Simulation summary

Q: What does DFT (PBEsol) give for Al substituting for Cd (Al_Cd) in trigonal ordered Mg₀.₂₅Cd₀.₂₅Zn₀.₅S (space group P3m1) (sublattice concentration 1/4)?
A: The substitutional energy is 0.2 eV.

Task: estimate the DFT (r2SCAN) result for C substituting for B (C_B) in rhombohedral CaInB₂O₆ (space group R3̄) (sublattice concentration 1/8).
Answer: substitutional energy 0.6 eV

Task: estimate the DFT (r2SCAN) result for Nb substituting for W in V3W (space group P4/mmm) (1 in 8).
Answer: substitutional energy 0.4 eV

Q: What does DFT (PBEsol) give for Co substituting for Cr in CrGa4 (space group R-3m) (1 in 5)?
A: The substitutional energy is 0.0 eV.